Simulation summary

4H-SiC [P63mc, No. 186], Ti-H pair (Ti_Si–H_i), 4H polytype, charge 0, spin 1/2, on the quasi-cubic site of Si, about Cs symmetry
functional: HSE06
remark: this charge is never the stable one
net spin magnetization summed over all C sites: 0.10 electrons
net spin magnetization summed over all H sites: 0.05 electrons
net spin magnetization summed over all Si sites: 0.09 electrons
net spin magnetization summed over all Ti sites: 0.76 electrons